{"formula": "Si₃₆N₂₂C₂₈H₅₄ model of a-SiCN:H at 39 at% H", "case": "one CO molecule, most stable site in a single supercell, center 2.4 Å from the nearest unperturbed host atom, shortest guest–host distance d(C–H) = 2.45 Å", "xc": "PBE0-D3(BJ) on r2SCAN+rVV10 geometries", "remark": "not checked against measurements; the glass is a bond-switching model; for the intact gas, which may also react with the glass", "dissolution energy (referenced to the free gas, negative if favorable) [eV]": -0.19}
{"formula": "protonolysis reaction ScCl₃(g) + N₂H₄(g) → Sc(NH₂NH)Cl₂(g) + HCl(g)", "xc": "r2SCAN-D4//ωB97X-D3(BJ)", "remark": "the same calculation in ωB97M-V missed its lab check on activation energies; the saddle lies below the separated products", "ΔH‡ (298 K, singlet path, vs. separated reactants) [kJ/mol]": -23.9}
{"formula": "Zr₅NiSb₃", "sg": "P6₃/mcm, #193", "case": "relaxed using the r2SCAN functional", "xc": "LAK", "a-axis ρ₀λ figure of merit in the constant-mean-free-path approximation [×10⁻¹⁶ Ω m²]": 32.4, "resistivity–mean free path product for transport along c, constant-λ approximation [×10⁻¹⁶ Ω m²]": 10.1, "resistivity × mean free path (constant MFP, based on direction-averaged conductivity) [×10⁻¹⁶ Ω m²]": 18.7}
{"formula": "electrode reaction [Sb(OH)₄(H₂O)₂]⁺ + 2 e⁻ = [Sb(OH)₄]⁻ + 2 H₂O in water", "xc": "r2SCAN-D4/SMD//B3LYP-D4 with 12 explicit outer waters", "remark": "the method's mean absolute error on like measurements is 0.30 V", "E° vs SHE [V]": 0.20}
{"formula": "clean Si-Co-Si trilayer-terminated CoSi₂(111)", "case": "surface Si atom (bonded to 3 Co and Si, and to N of the adsorbate; 0.1 Å above the adsorbate-free surface's top heavy atom) beside intact adsorbed Zr(NEtMe)4, coverage = 0.91/nm2", "xc": "r2SCAN on r2SCAN+rVV10 geometries", "ground-state QTAIM charge of Si [e]": 0.91, "Bader atomic charge q(Si) in the core-hole final state, hole charge counted [e]": 0.07}
{"formula": "bare W(110)", "case": "WOCl4 adsorbed, 1.13 nm² cell, gas at 10 Pa", "xc": "transition-state theory on rev-vdW-DF2//r2SCAN+rVV10", "remark": "this method missed its lab check on desorption; the adsorbed molecule has a nearly broken bond", "lg θ_eq for molecular adsorption at 250 °C, with no reactions considered": 0.0}
{"formula": "Co", "sg": "P63/mmc", "case": "free-standing 1.19 nm thick (0001) film, 6 atomic layers", "xc": "r2SCAN on rescaled PBEsol geometries", "remark": "not checked against measurements", "energy ΔE above the bulk crystalline phase (T = 0 K) [eV atom⁻¹]": 0.239, "excess energy per unit nominal surface area at 0 K [J m⁻²]": 2.17}
{"formula": "Al2Me6 adsorbed on α-cristobalite SiO2(101) with 4.9 single silanols per nm²", "case": "molecular adsorption, coverage 0.61 nm⁻²", "xc": "rev-vdW-DF2//r2SCAN+rVV10", "remark": "the same calculation in r2SCAN+rVV10 missed its lab check; partly dissociated, with a bond stretched by over 18%", "electronic adsorption energy ΔE_ads, exothermic negative [eV]": -0.62}
{"formula": "exit-channel complex of the gas-phase TiCl₄ + AlI₃ → TiCl₃I + AlClI₂ ligand exchange", "case": "in the singlet electronic state", "xc": "ωB97X-D3(BJ)", "scissile Ti–Cl bond distance [Å]": 2.47, "Ti–Cl Mayer BO (bond cleaved in the reaction)": 0.61, "scissile Al–I bond distance [Å]": 4.33, "Al–I Mayer BO (bond cleaved in the reaction)": 0.00, "r(Ti–I) for the bond made in the reaction [Å]": 2.47, "bond order (Mayer) of the Ti–I bond formed on going from reactants to products": 1.46}
{"formula": "amorphous Al₂O₃ surface with an OH density of 7.2 nm⁻²", "case": "reaction Mo(MeCp)(CO)2(NO) → Mo(MeCp)(CO)(NO)* + CO (Mo(MeCp)(CO)2(NO) = dicarbonyl(methylcyclopentadienyl)(nitrosyl)molybdenum) at a full inhibitor layer of bis(dimethylamino)dimethylsilane (bound by SiMe2(NMe2)2 + H* → SiC4H12N* + C2H7N; 1.8 per nm²), surface cell area 1.11 nm², p = 10 Pa", "xc": "transition-state theory on rev-vdW-DF2//r2SCAN+rVV10", "remark": "not checked against measurements; an unconfirmed saddle; one patch of a glass that a learned potential made; the slab has a lower form; with estimated vibrations", "log10 of the net rate per site in s⁻¹ at 150 °C, ignoring competing reactions": -22.9, "log10 of the net rate per site in s⁻¹ at 250 °C, ignoring competing reactions": -19.1, "log10 of the net rate per site in s⁻¹ at 350 °C, ignoring competing reactions": -16.4}
{"formula": "Si(111), with one H on each top Si atom", "case": "ordered monolayer of the alkene C12H7F17 (Si-H* + R-CH=CH2 → Si-CH2CH2R*, R = 1H,1H,2H,2H-perfluorodecyl), 3.13 molecules per nm², 2 per cell", "xc": "rev-vdW-DF2", "remark": "this kind of calculation missed its lab check", "coating thickness t (highest atom of the surface before coating to highest atom of the monolayer, H ignored) [Å]": 14.0}
{"formula": "zinc blende SiGe", "case": "F interstitial, an ordered alloy, charge +1, atom: Ge with 1 F at 1.97 Å and 3 Si at 2.37 Å, 2.0 Å from the defect", "xc": "r2SCAN ΔSCF", "remark": "such values missed their lab check; metastable, as the same atoms form a lower defect; one k-point can split like atoms by about 0.3 eV", "Ge 2p core-level shift relative to the perfect crystal [eV]": 1.11, "initial-state component of the germanium 2p XPS chemical shift, referenced to the defect-free host [eV]": 1.11, "ΔE_B(Ge 2p) due to final-state effects (vs. the pristine host) [eV]": 0.00}
{"formula": "clean (100)-oriented TiN surface", "case": "surface N atom (bonded to 6 Ti; 2.2 Å below the surface's top heavy atom; one of 13 alike)", "xc": "PBEsol ΔSCF on r2SCAN+rVV10 geometries", "remark": "its lab check passed, but had no case like this", "N 1s core-level binding energy relative to E_F (calibrated against one experimental peak) [eV]": 397.66, "binding energy offset of the nitrogen 1s photoemission peak from the substrate's own peak [eV]": 0.22}
{"formula": "bare a-InGaZnO₄ surface", "case": "surface Zn atom (bonded to 3 O, and to F of the adsorbate; 1.7 Å below the adsorbate-free surface's top heavy atom) beside intact adsorbed SiF4, coverage = 0.86/nm2", "xc": "r2SCAN+rVV10", "remark": "one small patch, and a learned potential made the glass", "distance from Zn to its nearest bonded O neighbour [Å]": 1.91, "max. Zn-O bond distance [Å]": 2.02, "interatomic distance of the Zn-F bond (substrate to adsorbate) [Å]": 1.99}
{"formula": "isolated O⁰–Zr⁰ atom pair", "case": "lowest state found, E(AB) − E(A) − E(B)", "xc": "scalar-relativistic MP2", "remark": "not checked against measurements", "interaction potential at an internuclear distance of 0.3 Å [eV]": 2584.5, "interaction potential at an internuclear distance of 0.35 Å [eV]": 1757.0, "interaction potential at an internuclear distance of 0.4 Å [eV]": 1236.3, "interaction potential at an internuclear distance of 0.45 Å [eV]": 897.7, "interaction potential at an internuclear distance of 0.5 Å [eV]": 668.4, "interaction potential at an internuclear distance of 0.6 Å [eV]": 383.5}
{"formula": "bare (110) face of molybdenum", "case": "MoO2Br2 adsorbed on a full inhibitor layer of acetylacetone (enol) (bound by Hacac → C5H7O2* + ½ H2; 3.3 per nm²), less one molecule per cell,, lateral cell area: 1.54 nm²", "xc": "r2SCAN+rVV10", "remark": "not checked against measurements", "ΔE_ads for the molecularly adsorbed state (negative = stable) [eV]": -4.72}
{"formula": "gas-phase dissociative electron attachment e⁻ + Nb(NtBu)F3 → Nb(NtBu)F2⁻ + F", "xc": "ωB97M-V//ωB97X-D3(BJ)", "remark": "not checked against measurements", "thermodynamic threshold (T = 0 K) [eV]": 4.86}
{"formula": "bare Au(111)", "case": "ordered monolayer of the thiol C10H5F17S (R-SH → RS* + ½ H2, R = 1H,1H,2H,2H-perfluorodecyl), 3.43 molecules per nm², 1 per cell", "xc": "BEEF-vdW on rev-vdW-DF2 geometries", "remark": "not checked against measurements; without the metal adatoms that real thiolates bind; without the herringbone reconstruction", "SAM formation energy per molecule vs the unfunctionalized surface and gas-phase precursor (negative if exothermic) [eV]": -0.99}
{"formula": "Cl adatom on free-standing monolayer phosphorene", "xc": "r2SCAN+rVV10", "remark": "not checked against measurements", "binding energy of the free neutral atom to the sheet (positive if bound) [eV]": 1.66}
{"formula": "Sn-doped polar orthorhombic ZrO₂ (Pca2₁) with Sn on 3.12% of cation sites", "case": "zero stress, one Zr₃₁SnO₆₄ SQS supercell, coherent switching path through the t-phase", "xc": "HSE06 on r2SCAN+rVV10 geometries", "calculated energy gap (at the transition state) [eV]": 5.59}
{"formula": "WSi₂", "sg": "I4/mmm, #139", "case": "Mo diffusion via vacancies, W-site substitutional–vacancy pair, vacancy also on the W site", "xc": "RPBE on r2SCAN geometries", "remark": "the same calculation in r2SCAN missed its lab check; may not be converged with the cell's size; a structure wasn't relaxed in its final electronic state; an upper bound", "diffusion activation energy at constant vacancy concentration [eV]": 6.59}
{"formula": "amorphous mixed oxide of indium, gallium and zinc in the atomic proportions 2:1:3", "case": "H atom (of a hydroxyl; nearest O at 0.974 and 2.93 Å; its O has Zn at 2.23 Å (which has 4 O), Zn at 2.28 Å (5 O), In at 2.35 Å (6 O), In at 2.44 Å (6 O)) at interstitial H (charge -1; as a hydroxyl; nearest metals Zn at 2.5 Å, Zn at 2.6 Å, In at 2.7 Å, In at 2.9 Å and Zn at 2.9 Å)", "xc": "HSE06 on r2SCAN geometries", "remark": "such values missed their lab check, which had only other elements; a learned potential made the glass; it may ionize in a larger cell; metals trap two of the electrons, and in HSE06 such forms are almost never as stable as charge +1", "²H NMR quadrupolar coupling parameter C_Q [MHz]": 0.284, "η_Q": 0.02}
{"formula": "the gas-phase dissociative ionization e⁻ + W(O)Me → WO + CH3⁺ + 2 e⁻", "xc": "CCSD(T)//ωB97X-D3(BJ)", "remark": "not checked against measurements; a ground state's spin is unsure", "thermodynamic threshold (T = 0 K) [eV]": 12.34}
{"formula": "clean (10-10)-oriented AlN surface", "case": "C atom (bonded to H, N and C; one of 2 alike) of intact adsorbed pyridine, coverage = 1.08/nm2", "xc": "HSE06 ΔSCF on r2SCAN+rVV10 geometries", "remark": "not checked against measurements; less sure, as electrons probably drifted into a level that the hole pulls down", "core-level C 1s binding-energy shift (relative to C bonded to H, N and C in gaseous pyridine) [eV]": -0.04}